When Li₆AgF₁₂ (R3̄) is calculated with HSE06 hybrid DFT, the calculated bandgap energy is 0.29 eV.

When AuInZrS₃ (Cmcm) is calculated with r2SCAN meta-GGA, the volume is 22.9 Å³/atom.

When Ca₂Ti₃O₈ (P6₃mc) is calculated with r2SCAN meta-GGA, the calculated bandgap energy is 2.95 eV.

When PdGaAl (F-43m) is calculated with r2SCAN meta-GGA, the Bader partial charge averaged over Pd sites is -2.05 e, the Bader partial charge averaged over Ga sites is 0.31 e and the Bader partial charge averaged over Al sites is 1.75 e.

When CsCu₂IBrCl (P2₁/m) is calculated with HSE06 hybrid DFT, the calculated bandgap energy is 3.43 eV.

We ran r2SCAN+rVV10 on Cu(IO3)2·2H2O (P21/c) and found that its second-order elastic constant C46 is -3.4 GPa.

When HfPd5Zn4 (P4/mmm) is calculated with r2SCAN meta-GGA, the interband part of Im ε(ω) at a photon energy of 0.5 eV is 71, the interband part of Im ε(ω) at a photon energy of 0.75 eV is 40, the interband part of Im ε(ω) at a photon energy of 1 eV is 39, the interband part of Im ε(ω) at a photon energy of 1.25 eV is 25, the interband part of Im ε(ω) at a photon energy of 1.5 eV is 16 and the interband part of Im ε(ω) at a photon energy of 2 eV is 9.0.

We ran r2SCAN meta-GGA on LaCoNi₂Ga₄ (R3̄m) and found that its shear modulus is 53.9 GPa, its modulus of elasticity in tension is 139 GPa, its ν is 0.29, its crystallographic density Dx is 7.69 g cm⁻³, its bulk modulus is 107 GPa and its elastic anisotropy (universal index) is 1.7.

We ran r2SCAN meta-GGA on CeBiNpN2 (I4mm) and found that its absorption cross section per particle volume (C_abs/V) for a small sphere immersed in water, 400 to 700 nm is 19 μm²/μm³ and its absorption cross section per particle volume (C_abs/V) for a small sphere immersed in water, 700 to 1350 nm is 7.6 μm²/μm³.

When Pd₃CuAl₂ (P4/mmm) is calculated with r2SCAN meta-GGA (remark: metallic, and in good metals electrons carry most of the heat), the B/G ratio is 4.44, the longitudinal speed of sound is 5.04 km s⁻¹, the transverse acoustic velocity is 2.10 km s⁻¹, the vm is 2.38 km s⁻¹, the Debye temp. is 295 K and the minimal lattice thermal conductivity (k_min) is 0.89 W/m·K.

When C24H34N2O10 (P-1) is calculated with r2SCAN+rVV10, the conduction-band density-of-states effective mass is 21 m₀, the Nc at 300 K is 2.3e+21 cm^-3, the gap to the next-higher conduction band is 0.21 eV, the effective mass (holes) is 14 m₀, the m*_DOS,h is 11 m₀ and the valence band effective density of states Nv at 300 K is 9e+20 cm^-3.

When Aurivillius-phase BaBi₂Ta₂O₉ (I4/mmm) is calculated with r2SCAN meta-GGA, the number of electrons in occupied 5d states per Ta atom is 2.4, the barycentre of the filled part of the Ta 5d band referenced to the valence band edge Ev is -3.78 eV, the number of electrons in occupied 2p states per O atom is 5.0 and the barycentre of the filled part of the O 2p band referenced to the valence band edge Ev is -2.49 eV.

We ran r2SCAN meta-GGA on TiPd₈Al₂ (C2/m) and found that its volume is 14.7 Å³/atom.

We ran r2SCAN meta-GGA on IrSnAs (P2₁/c) and found that its absorption cross section per particle volume (C_abs/V) for a small sphere immersed in water, 400 to 700 nm is 10 μm²/μm³ and its absorption cross section per particle volume (C_abs/V) for a small sphere immersed in water, 700 to 1350 nm is 8.3 μm²/μm³.

We ran r2SCAN meta-GGA on Sr₈GaRh₃O₁₆ (I4̄2m) and found that its E_form is -2.31 eV atom⁻¹.

When ScV₂Al₄ (I4/mmm) is calculated with r2SCAN meta-GGA, the R(450 nm) is 48 %, the R(550 nm) is 57 %, the R(633 nm) is 52 % and the R(650 nm) is 53 %.